Calculated properties

A Na_Al center in AlN (charge state -2, free-carrier scattering neglected, defect concentration 1 × 10²⁰ cm⁻³, T = 300 K, RTA) was studied in r2SCAN + T-matrix and Boltzmann transport (remark: this method missed its lab check on dopants that give free carriers; the defect's scattering is probably a little low), where its frequency up to which the spectral thermal conductivity integrates to 50% of κ_lat equals 3.3 THz and its phonon mean free path ℓ at which the normalised accumulated κ is 50% equals 570 nm. Within rev-vdW-DF2, SiClF3* on Si-terminated CoSi2(111) (remark: this method missed its lab check on binding energies) is found to have a free energy of adsorption with harmonic vibrational contributions at 200 °C and 10 Pa of 0.90 eV, a free energy of adsorption with harmonic vibrational contributions at 300 °C and 10 Pa of 1.13 eV and a free energy of adsorption with harmonic vibrational contributions at 400 °C and 10 Pa of 1.35 eV. The ligand transfer F* + SiHCl(CH3)2 → Cl* + SiHF(CH3)2, which hands Cl to a top Al atom (originally bonded to 2 O and 2 F) on fluorinated α-Al2O3(0001), with 10.2 F per nm² (1.37 nm² cell) was studied in RPBE//r2SCAN+rVV10 (remark: not checked against measurements; the starting site has a lower form), where its binding energy of the reactant on the surface before reaction (negative if bound) equals 0.14 eV, its energy of the separated products relative to the separated reactants equals -0.08 eV, its reaction energy before product desorption, relative to the separated reactants equals 0.20 eV and its product desorption energy equals -0.28 eV. Within RPBE//rev-vdW-DF2, AlH2Cl adsorbed on W(110) (remark: the same calculation in rev-vdW-DF2 missed its lab check; some starts fell apart, so it may be short-lived) is found to have an adsorbate binding energy (negative = attractive) of -2.89 eV and an E_form (ref. Al(s), HCl(g), H2(g)) of -3.10 eV. Within PBEsol, Hf0.5Zr0.5O2:Si (Pca2₁, Si on 6.25% of cation sites) ((111) film, εxx = εyy = -2%, single SQS cell (Hf15Zr15Si2O64)) (remark: not checked against measurements) is found to have a mean electronic dielectric constant of 5.22. Within r2SCAN, an In atom (with a share of the trapped electrons; neighbours O at 2.06, 2.21, 2.41 and 2.42 Å; nearest metal In at 2.85 Å; 2.13 Å from the defect) at an O vacancy holding one H (charge -1; as H on metal; the missing O was bonded to 2 In, 1 Ga and 1 Zn; nearest metals In at 1.3 Å, In at 2.1 Å, Ga at 2.3 Å, Zn at 2.7 Å and Ga at 3.4 Å) in amorphous InGaZnO4 (cooled at 3 K/ps) (remark: such values missed their lab check, which had only other elements; a learned potential made the glass; metals trap two of the electrons, and in HSE06 such forms are almost never as stable as charge +1; the sign means little, as η is near 1) is found to have a quadrupole coupling constant C_Q of ¹¹⁵In of -350 MHz and an EFG asymmetry parameter η of 1. Within rev-vdW-DF2, an ordered monolayer of the alkyne C10H18 (R-C≡CH → RCC* + ½ H2, R = octyl) on bare Cu(111) substrate (molecules packed at 5.21 per nm², 2 to a cell) (remark: this kind of calculation missed its lab check; such tilts were far too large) is found to have a mean tilt angle θ of the tails relative to the surface normal of 30 deg. Within optB88-vdW//rev-vdW-DF2, bromine transfer from adsorbed SiH3Br to the Si-terminated TiSi(210) surface (b < c < a setting) to form adsorbed SiH3 (remark: the same calculation in rev-vdW-DF2 missed its lab check; it probably has a faster way to split) is found to have an Ea from the adsorbed reactant of 0.01 eV and an apparent activation barrier, referenced to the gas-phase reactant of -1.49 eV. Within LDA, tetragonal (P42/nmc) ZrO2 with La on 6.25% of the cation sites, Y on 6.25% of the cation sites and compensating vacancies on 3.12% of the O sites (stress-free, one quasi-random Zr28La2Y2O62 cell) (remark: the same calculation in r2SCAN+rVV10 missed its lab check) is found to have an average clamped static dielectric constant of 32.3, a smallest principal static relative permittivity, strain-clamped of 25.4, an intermediate principal value of the clamped static dielectric tensor of 32.2 and a maximum principal static dielectric constant, strain-clamped of 39.5. the gas-phase dissociative ionization e⁻ + IrCp(PMe3) → Ir(PMe3) + Cp⁺ + 2 e⁻ was studied in B2GP-PLYP-D3(BJ)//ωB97X-D3(BJ) (remark: not checked against measurements), where its minimum energy thermochemically required for the reaction at 0 K equals 11.38 eV. Within HISS, Al_Ga with added H near the a-HfO2/a-InGaZnO4 interface (at a depth of 1.0 Å in amorphous InGaZnO4 from interface 1) (remark: one site in one model; not checked against measurements) is found to have a reaction energy for defect passivation using H2 molecules as source or sink of atoms, Fermi level at the middle of the amorphous InGaZnO4 band gap (exothermic negative) of -2.79 eV. An O atom (bonded to C, and to Si of the surface) of intact adsorbed acetylacetone (enol) on dehydrated a-SiO2 (strained, exposed Si sites, 1.4 free OH nm⁻²) (adsorbed at an areal density of 0.69/nm²) was studied in HSE06 ΔSCF on r2SCAN+rVV10 geometries (remark: its lab check passed, but had no case like this; one small patch, and a learned potential made the glass; the surface is metastable, as it has a lower form; at best metastable, as a reacted form is lower), where its O 1s core-electron binding energy (CEBE) from the adsorbate-free substrate's vacuum level on a scale anchored to one measured line equals 538.79 eV and its ΔBE(O 1s) vs. the substrate peak equals 0.63 eV. An O atom (bonded to 1 Ga and 2 Zn; 2.89 Å from the defect) at interstitial H (charge -1; as H on metal; nearest metals In at 1.9 Å, In at 1.9 Å, Ga at 2.8 Å, Ga at 2.9 Å and In at 3.2 Å) in amorphous In-Ga-Zn oxide (In:Ga:Zn = 4:2:3) was studied in HSE06 on r2SCAN geometries (remark: such values missed their lab check; a learned potential made the glass; usually not the lowest form at this charge; the sign means little, as η is near 1), where its NQCC C_Q for ¹⁷O equals -5.06 MHz. Within scalar-relativistic r2SCAN, the Be–S pair (neutral atoms, isolated) (best candidate found for the electronic ground state) is found to have an E(HOMO) at a distance of 0.3 Å of -8.39 eV, an E(HOMO) at a distance of 0.35 Å of -8.04 eV, an E(HOMO) at a distance of 0.4 Å of -7.60 eV, an E(HOMO) at a distance of 0.45 Å of -7.18 eV, an E(HOMO) at a distance of 0.5 Å of -6.83 eV and an E(HOMO) at a distance of 0.6 Å of -6.30 eV. Within r2SCAN, an O atom (of a hydroxyl; neighbours In at 2.12 Å (which has 5 O), In at 2.16 Å (5 O), Zn at 2.46 Å (5 O); H at 1.040 Å; 1.04 Å from the defect) at interstitial H (charge +1; as a hydroxyl; nearest metals Zn at 2.4 Å, In at 2.5 Å, Zn at 2.6 Å, In at 2.7 Å and Zn at 2.7 Å) in amorphous oxide of In and Zn in the atomic ratio 1:1 (remark: such values missed their lab check; a learned potential made the glass; includes a lasting rearrangement of the glass) is found to have a NQCC C_Q for ¹⁷O of 3.50 MHz and an EFG asymmetry parameter η of 0.41. Within ωB97M-V//ωB97X-D3(BJ), the gas-phase dissociation ZrCl4(OMe2)⁻ → ZrCl4⁻ + Me2O (remark: not checked against measurements) is found to have an energy change on dissociation at 0 K of 0.46 eV.